DFT results

When Zr₃GeO₈ (I4̄2m) is calculated with GGA-PBE, the theoretical largest spacing between adjacent energy levels near the Fermi level is 4.024 eV and the theoretical HOMO-LUMO energy gap ΔEHL is 4.024 eV.

We ran GGA-PBEsol on the (001) face of PtCo₂Si₆ (Immm) (t_film = 11.4 Å) and found that its mean NN distance is 2.295 Å, its distance between the top and bottom atomic planes of the slab is 9.581 Å and its shortest nearest-neighbor distance is 2.236 Å.